{"compound": "monoclinic Sr₂FeNbO₆ (strontium iron niobate)", "space_group": "P2₁/c", "system": "at a temperature of 300 K", "method": "r²SCAN+U", "lattice thermal conductivity within one 100 nm grain (a) [W/(m K)]": 2.8, "lattice thermal conductivity within one 100 nm grain (b) [W/(m K)]": 3.0, "lattice thermal conductivity within one 100 nm grain (c) [W/(m K)]": 2.7}
{"compound": "monoclinic BiCoO₅P", "space_group": "P2₁/c", "system": "at a temperature of 600 K", "method": "r²SCAN+U", "lattice thermal conductivity within one 100 nm grain (a) [W/(m K)]": 1.2, "lattice thermal conductivity within one 100 nm grain (b) [W/(m K)]": 1.2, "lattice thermal conductivity within one 100 nm grain (c) [W/(m K)]": 1.3}